Simulation summary

Crystal  Space group  Method  Effective mass of holes in the a–b plane [m0]  Hole effective mass along c [m0]
Li8ThSe6  R-3  DFT-r2SCAN  2.1  2.5